DFT results

Na₂CrFeF₆ (C2/m) | GGA-PBE | volume: 12.5 Å³/atom
ordered Zr₀.₂₅Ti₀.₇₅O₂ (C222), +2.4% equibiaxial strain in (100) | GFN1-xTB (tight binding) | volume: 11.1 Å³/atom